DFT results

Formula, Space group, Method, Remark, Result
Fe3Mo, "Pm-3n, No. 223", PBEsol, -, E_form 0.06 eV atom⁻¹
W2ZrS5Te, Cm, r2SCAN+D3(BJ), doubtful, conduction-band effective mass 1.98 mₑ